{"formula": "Mo3Cr2N5", "sg": "P-6m2", "case": "neutral N vacancy (next to 6 Cr), 40-atom cell", "xc": "MS-PBEl", "density of states within about 0.4 eV of the Fermi energy [states/eV per atom]": 0.594}
{"formula": "HgSeTeZn", "sg": "P4̄m2", "case": "Li_Zn center (next to 4 Se), 1 in every 8 substituted", "xc": "AM05", "remark": "doubtful: it includes the strain energy of another functional's geometry", "substitution energy [eV]": -0.7}
{"formula": "La2RuIrP2O2", "sg": "P-4m2", "xc": "vdW-DF2", "density of states within about 0.4 eV of the Fermi energy [states/eV per atom]": 0.182}
{"formula": "Sr2Pt4Ga3As", "sg": "C222", "case": "neutral Pt interstitial, 30-atom cell, from the pure elements", "xc": "r²SCAN", "defect formation enthalpy ΔHf [eV]": 1.1}
{"formula": "MnFe3B4", "sg": "Pc", "xc": "PBEsol", "density ρ [g/cm3]": 7.002, "average distance from each atom to its closest neighbor [Å]": 1.955, "unit-cell edge length a [Å]": 4.112, "b lattice parameter [Å]": 4.112, "c lattice constant [Å]": 7.730, "cell angle beta (conventional cell) [deg]": 105.4}
{"formula": "SbSiV", "sg": "P4/nmm", "xc": "PBEsol", "min. optical phonon freq. at Γ (imag. as negative) [cm⁻¹]": 128.1}
{"formula": "YZn₆Zr₅", "sg": "Immm", "case": "(001) surface, 21.2-Å-thick slab", "xc": "HSE06", "calculated bandgap energy [eV]": 0.0}
{"formula": "MoP₃TaW", "sg": "P6̄m2", "xc": "HISS", "density of states within about 0.4 eV of the Fermi energy [states/eV per atom]": 0.335}